Simulation summary

Q: What does r²SCAN+rVV10 give for SrSi2B2O8 [P-1, #2]?
A: The D_calc is 4.14 g/cc, the energy relative to competing phases is 135 meV/atom and the cohesive energy is 6.49 eV/atom.

Q: What does r²SCAN give for magnesia?
A: The D_calc is 3.63 g/cc, the energy relative to competing phases is -1584 meV/atom and the cohesive energy is 5.26 eV/atom.
As measured, it has a density of 3.58 g/cm³ (Irtran 5) and a cohesive energy of 1000 kJ/mol (enthalpy of atomization).

Task: estimate the r²SCAN+rVV10 result for the Ba-Hg-Sn compound Ba2Hg5Sn3 [Ibam, #72].
Answer: D_calc 9.46 g/cc, energy relative to competing phases 8 meV/atom, cohesive energy 2.33 eV/atom and DOS at the Fermi level 0.30 per eV per atom

Task: estimate the r²SCAN result for PbMgF6 (lead magnesium fluoride) [R-3, #148].
Answer: D_calc 5.22 g/cc, energy relative to competing phases -34 meV/atom and cohesive energy 3.98 eV/atom

Q: What does r²SCAN+rVV10 give for Sn3Te2Se [P-3m1]?
A: The D_calc is 6.34 g/cc, the energy relative to competing phases is 18 meV/atom, the cohesive energy is 3.32 eV/atom and the DOS at the Fermi level is 0.01 per eV per atom.

Q: What does r²SCAN give for K2Cu2Te5 (potassium copper telluride) [Cmcm, #63]?
A: The D_calc is 5.20 g/cc, the energy relative to competing phases is 14 meV/atom, the cohesive energy is 2.83 eV/atom and the DOS at the Fermi level is 0.06 per eV per atom.

Task: estimate the r²SCAN result for NbTc2Ge (niobium technetium germanide) [Fm-3m, #225].
Answer: D_calc 10.03 g/cc, energy relative to competing phases 10 meV/atom, cohesive energy 6.03 eV/atom and DOS at the Fermi level 0.60 per eV per atom

Task: estimate the r²SCAN+rVV10 result for Tb2TeS2 [Immm, #71].
Answer: D_calc 5.61 g/cc and energy relative to competing phases 27 meV/atom

Task: estimate the HSEsol result for In32PoSe32S15 [Imm2, #44].
Answer: D_calc 4.33 g/cc and energy relative to competing phases 49 meV/atom

Task: estimate the r²SCAN result for Ni24Cu12C (nickel copper carbide) [R-3, #148] (without spin polarization).
Answer: D_calc 9.23 g/cc, cohesive energy 4.41 eV/atom and DOS at the Fermi level 1.511 per eV per atom

Q: What does r²SCAN give for Cu4SnGe (copper tin germanide) [Cmcm, #63]?
A: The D_calc is 8.57 g/cc, the energy relative to competing phases is 34 meV/atom, the cohesive energy is 3.75 eV/atom and the DOS at the Fermi level is 0.33 per eV per atom.

Task: estimate the r²SCAN result for CaGa2P2 (calcium gallium phosphide) [P63/mmc, #194].
Answer: D_calc 3.83 g/cc, energy relative to competing phases -35 meV/atom and cohesive energy 3.72 eV/atom
When it is measured, the density is 3.853 g/cm³ (hexagonal, single crystal, 200 K, X-ray density).

Task: estimate the r²SCAN result for K5CuSb2 (potassium copper antimonide) [R-3m, #166].
Answer: D_calc 2.92 g/cc, energy relative to competing phases 0 meV/atom and cohesive energy 2.15 eV/atom

Q: What does r²SCAN+rVV10 give for corundum-type V2O3 [R-3c]?
A: The D_calc is 5.07 g/cc, the cohesive energy is 6.39 eV/atom and the DOS at the Fermi level is 0.478 per eV per atom.
Experimentally, it has a density of 4.87 g/cm³ (corundum, given as specific gravity) and a cohesive energy of 6.21 eV per atom (heats of formation).

Task: estimate the r²SCAN result for Hf15TcO32 (hafnium technetium oxide) [Cm, #8].
Answer: D_calc 11.46 g/cc, energy relative to competing phases 143 meV/atom and cohesive energy 7.54 eV/atom

Task: estimate the r²SCAN result for the Mn-Fe-Al compound Mn2Fe3Al4 [I4/mmm, #139].
Answer: D_calc 5.48 g/cc, energy relative to competing phases 55 meV/atom, cohesive energy 4.09 eV/atom and DOS at the Fermi level 0.55 per eV per atom